rev-vdW-DF2 gives MoO(OH)Br2* on the Si-terminated hexagonal MoSi2(10-11) surface a minimum bond length from adsorbed-species molybdenum to surface silicon of 2.44 angstrom, a shortest bond from adsorbate Mo to surface Mo of 2.95 angstrom, a minimum bond length from adsorbed-species bromine to surface silicon of 2.87 angstrom, a minimum bond length from adsorbed-species oxygen to surface silicon of 1.74 angstrom, a minimum bond length from adsorbed-species oxygen to surface molybdenum of 2.18 angstrom and a maximum Mo-Br bond length within the adsorbate of 2.56 angstrom.
rev-vdW-DF2 predicts that MoBr adsorbed on Si-terminated Mo5Si3(110) has a minimum bond length from adsorbed-species molybdenum to surface silicon of 2.36 angstrom, a shortest bond from adsorbate Mo to surface Mo of 2.81 angstrom, a minimum bond length from adsorbed-species bromine to surface molybdenum of 2.65 angstrom and an intra-adsorbate Mo–Br bond length of 2.68 angstrom.
rev-vdW-DF2 gives a self-adatom on Mo(321) precovered with 16.2 Si atoms nm⁻² (1.11 nm² cell) (remark: the surface itself rearranges; the layer rearranges into a higher form than its reference, and a lower one may exist) a minimum bond length from adsorbed-species molybdenum to surface silicon of 2.33 angstrom and a shortest bond from adsorbate Mo to surface Mo of 3.23 angstrom.
rev-vdW-DF2 gives surface-bound MoCl5 on silicon-terminated Mo3Si(110) a minimum bond length from adsorbed-species molybdenum to surface silicon of 2.77 angstrom, a shortest bond from adsorbate Mo to surface Mo of 2.80 angstrom, a minimum bond length from adsorbed-species chlorine to surface molybdenum of 2.54 angstrom, a minimum bond length from adsorbed-species chlorine to surface silicon of 2.24 angstrom and a maximum Mo-Cl bond length within the adsorbate of 2.52 angstrom.